Calculations on In3 Mg2 Ni2 (#12) with r²SCAN yield an interband contribution to ε_2 at 3 eV of 16 and an interband contribution to ε_2 at 5 eV of 5.3.

With r²SCAN, we obtain for Ti2TaMo (F-43m) an interband contribution to ε_2 at 3 eV of 17 and an interband contribution to ε_2 at 5 eV of 15.

Calculations on Ag4 Mg5 Zn2 (#2) with r²SCAN yield an interband contribution to ε_2 at 3 eV of 7.4 and an interband contribution to ε_2 at 5 eV of 1.6.

Calculations on CaLaCu2 (P63/mmc) with r²SCAN yield an interband contribution to ε_2 at 3 eV of 8.2 and an interband contribution to ε_2 at 5 eV of 6.4.